compound  case  theory  result
the fourth intermediate in the aqueous cleavage of the Si-Ge bond of SiF3-GeH3 (a cluster model of SiGe) by OH⁻  3 further explicit waters, etchant at 1 mol/L, associative path; at this point: with the bond broken and a new group on the center  ωB97M-V/SMD//B3LYP-D4  intrinsic atomic orbital partial charge on the central silicon atom 2.02 e; intrinsic atomic orbital (IAO) charge of the departing germanium -0.35 e
second intermediate in the aqueous cleavage of the Si-C bond of Si(OH)3-CH2SiH3 (a cluster model of SiC or SiCO) by HF with H3O⁺  3 further explicit waters, etchant at 1 mol/L, its parts already together, dissociative path; at this point: with the bond broken and nothing in its place  ωB97M-V/SMD//B3LYP-D4  intrinsic atomic orbital partial charge on the central silicon atom 1.93 e; intrinsic atomic orbital (IAO) charge of the departing carbon -0.89 e
the third transition state in the aqueous cleavage of the Si-Si bond of SiH2(OH)-SiH2OH (a cluster model of silicon) by F⁻  3 further explicit waters, etchant at 1 mol/L, associative path; at this point: H transfer  ωB97M-V/SMD//B3LYP-D4  intrinsic atomic orbital partial charge on the central silicon atom 1.41 e; intrinsic atomic orbital (IAO) charge of the departing silicon 0.37 e
the fifth intermediate in the aqueous cleavage of the Si-Si bond of Si(NH2)3-SiH3 (a cluster model of silicon-rich nitride) by HF  3 further explicit waters, etchant at 1 mol/L, associative path; at this point: with the bond broken and a new group on the center  ωB97M-V/SMD//B3LYP-D4  intrinsic atomic orbital partial charge on the central silicon atom 1.84 e; intrinsic atomic orbital (IAO) charge of the departing silicon -0.30 e